Simulation summary

Crystal & Symmetry & Method & Remark & Formation energy [eV per atom] & experimental value \\
\hline
cubic PdSi & P213 & rSCAN & doubtful: it includes the strain energy of another functional's geometry & -0.29 & PdSi (Pnma): formation enthalpy -57.8 kJ/mol \\
triclinic Cd2Hg4SSe2Te3 & P1 & PET-OMAD-S (machine-learned potential) & - & -0.26 & - \\
trigonal Ba3Hf2O9Ti & P-3m1 & DFT-HSE06 & - & -3.38 & - \\
rhombohedral Cu3Ni2P6Pd & R-3 & DFT-HSE06 & - & -0.15 & - \\
monoclinic CaI6MgTl2 & Pm & DFT (LDA) & - & -1.33 & - \\
orthorhombic Al2Ga3InP6 & Pmm2 & DFT-r2SCAN & - & -0.56 & - \\
monoclinic CdK2S3TeTh & Pm & DFT-HSE06 & doubtful: it includes the strain energy of another functional's geometry & -1.44 & - \\
tetragonal Bi3Mg4Rb & P4/mmm & PET-OMat-S (machine-learned potential) & - & -0.32 & - \\
tetragonal Ag4SbSn & P4mm & DFT-r2SCAN & - & 0.06 & - \\
trigonal Al2Mg2Se5 & P-3m1 & PET-MAD-S 1.6+D3(BJ) (machine-learned potential) & - & -1.22 & - \\
tetragonal Al2Nb2Zr & P4/mbm & DFT (LDA) & doubtful: it includes the strain energy of another functional's geometry & -0.29 & - \\
hexagonal AlC2W2Zr & P63/mmc & MS2 & doubtful: it includes the strain energy of another functional's geometry & -0.32 & - \\
trigonal ordered In0.25Ga0.75P0.75Sb0.25 & P3m1 & r2SCAN+D3(BJ)-ATM+SOC & - & -0.33 & - \\
monoclinic ordered Hf1.25Zr0.75O & Cm & DFT-PBEsol & - & -1.85 & - \\
orthorhombic GaLaZn & Imm2 & DFT-PBEsol & - & -0.55 & - \\
triclinic ordered PtSn0.75Si0.25S & P1 & DFT-r2SCAN & - & -0.69 & - \\
YCu3P2 & P-3m1 & PET-OMAD-S (machine-learned potential) & - & -0.62 & - \\
Al2NP & P3m1 & PET-OMat-S (machine-learned potential) & - & -0.71 & - \\
trigonal Bi4Se7Sn & P-3m1 & DFT-r2SCAN & doubtful: it includes the strain energy of another functional's geometry & -0.42 & - \\
tetragonal AlIr3V2 & P4/mmm & DFT-PBEsol & - & -0.64 & - \\
K2NaRhI4Br2 & C2/m & MACE-MPA-0+D3(BJ) (machine-learned potential) & - & -1.28 & - \\
orthorhombic BeSe3Te2Zn4 & Imm2 & DFT-HSE06 & doubtful: it includes the strain energy of another functional's geometry & -0.73 & - \\
monoclinic CdCu2In2Se5 & Cm & DFT-r2SCAN & - & -0.59 & - \\
rhombohedral GePb5Sn2 & R3m & rev-vdW-DF2 & - & 0.24 & - \\